DFT results

[HSE06] In7AlP8 [F-43m, #216]: theoretical SOC-corrected band gap = 1.62 eV, theoretical density = 4.48 g/cc, energy relative to competing phases = 11 meV per atom
[HSE06] Zn15Hf16RuO48 [P1, #1]: theoretical SOC-corrected band gap = 3.27 eV, theoretical density = 8.43 g/cc, energy relative to competing phases = 80 meV per atom